Within DD-r2SCAN, V(O)-Ti(Hf) in monoclinic hafnium dioxide (O site in a shell of 3 Hf, mean radius 2.08 Å, charge states +1 and 0 with net moments of 1 μB and 2 μB respectively) (remark: such values missed their lab check) is found to have a vertical emission energy for radiative electron capture at charge state +1 of 0.90 eV and a vertical absorption energy for exciting an electron from the defect at charge 0 to the conduction band of 3.09 eV.
Zn(Si)-Sn(Si) in diamond cubic silicon (net magnetization 1 μB (q = -1), 0 μB (q = -2)) was studied in DD-r2SCAN (remark: such values missed their lab check), where its vertical emission energy for radiative electron capture at charge state -1 equals 0.09 eV, its vertical absorption energy for exciting an electron from the defect at charge -2 to the conduction band equals 0.35 eV, its vertical transition energy for radiative hole capture, initial charge state -2 equals 0.79 eV and its vertical photoionization energy for hole emission from charge state -1 equals 1.06 eV.